Calculations on TiMo in Cmmm (+1% biaxial strain in the (001) plane) with DFT-PBE yield an average volume per atom of 16.1 Å3/atom.

Calculations on trigonal Mg3PSb in P3m1 with RPBE yield an average volume per atom of 24.1 Å3/atom.